Computed values

crystal, space group, method, E_form [eV per atom]
In3Se4, R-3m, optB86b-vdW, -0.43
Ag2CdSiSe4, Pmn21, DFT-HSE06, -0.48
Pd4BaLi8, I4/mmm, DFT-r2SCAN, -0.34
NiGeO3, C2/c, r2SCAN+U+rVV10, -1.65